Computed values

[HSE] SrPtAl2Si in I4mm (remark: doubtful: it includes the strain energy of another functional's geometry): formation energy = -0.84 eV/atom
[mBEEF] zinc-blende Si0.5Ge0.5 in F-43m, uniaxially strained by +1.5% along [110]: computed smallest direct gap = 2.179 eV